Simulation summary

An In atom (bonded to 6 O; 2.51 Å from the defect) at interstitial H (charge -1; as a hydroxyl; nearest metals In at 2.5 Å, In at 2.5 Å, In at 2.6 Å, Zn at 2.9 Å and Ga at 3.1 Å) in amorphous form of InGaZnO4 was studied in r2SCAN meta-GGA (remark: such values missed their lab check, which had only other elements; a learned potential made the glass; metals trap two of the electrons, and in HSE06 such forms are almost never as stable as charge +1; includes a lasting rearrangement of the glass), where its ¹¹⁵In quadrupolar coupling constant C_Q equals 136 MHz and its quadrupolar asymmetry equals 0.73.
An In atom (bonded to 5 O; 3.70 Å from the defect) at interstitial H (charge +1; as a hydroxyl; nearest metals Ga at 2.4 Å, In at 2.6 Å, In at 2.6 Å, In at 2.9 Å and Ga at 3.2 Å) in amorphous In-Ga-Zn-O (In:Ga:Zn = 4:1:1) was studied in r2SCAN meta-GGA (remark: such values missed their lab check, which had only other elements; a learned potential made the glass), where its ¹¹⁵In quadrupolar coupling constant C_Q equals 267 MHz and its quadrupolar asymmetry equals 0.62.